DFT results

We ran HISS on Se_N at an interfacial N dangling bond with Si2Ga back-bonds in Si₃N₄ on the polar faces of GaN (1.4 Å into the amorphous Si3N4 from interface 1, the Ga face, (0001), of GaN against Si3N4) (remark: one site in one model; shallow levels aren't counted) and found that its charge state stable throughout the band gap of GaN is 0.00 e.
We ran HISS on a V_O–F pair near the Al₂O₃/GaN(0001) heterointerface (2.7 Å into the amorphous Al2O3 from interface 1, the Ga face, (0001), of GaN against Al2O3) (remark: one site in one model; shallow levels aren't counted) and found that its charge state stable throughout the band gap of GaN is 1 e.
We ran r²SCAN on an N vacancy near the heterointerface of Al₀.₅Ga₀.₅N grown pseudomorphically on GaN(0001) (6.1 Å into the GaN from interface 2, the N face, (000-1), of GaN against Al0.5Ga0.5N, at a site bonded to 4 Ga) (remark: one site in one model; shallow levels aren't counted) and found that its charge state stable throughout the band gap of GaN is 1 e.
We ran TASK on interstitial H near the interface of HfO2 on GaN(0001) (3.9 Å into the amorphous HfO2 from interface 1, the Ga face, (0001), of GaN against HfO2, bonded to 1 O at charge +1, bonded to 3 Hf at charge -1) (remark: one site in one model; shallow levels aren't counted; includes a wider rearrangement of the stack) and found that its charge state stable throughout the band gap of GaN is 1 e.
When C on N's site with added H near the interface of SiO2 on the polar faces of GaN (3.9 Å into the GaN from interface 1, the Ga face, (0001), of GaN against SiO2) is calculated with TASK (remark: one site in one model; shallow levels aren't counted), the charge state stable throughout the band gap of GaN is 0.00 e.